Simulation summary

At the HSE06 (relaxed in HSE06) level, a substitutional nitrogen impurity (N_O) in an amorphous oxide of Ga and Zn in the atomic ratio 5:1 (on a threefold-coordinated O site with Ga (1.81, 1.84 Å) and Zn (2.08 Å) neighbors in the pristine host) (remark: a learned potential made the glass; not checked against measurements, and a related check on crystals missed; one site in one model) shows a trap depth E$_{c}$ − E$_{t}$ (+1/0) of 1.83 eV, a trap depth E$_{c}$ − E$_{t}$ (0/−1) of 1.50 eV, a trap level E$_{t}$ − E$_{v}$ (+1/−1) of 1.75 eV, a trap level E$_{t}$ − E$_{v}$ (+1/0) of 1.58 eV and a trap level E$_{t}$ − E$_{v}$ (0/−1) of 1.91 eV.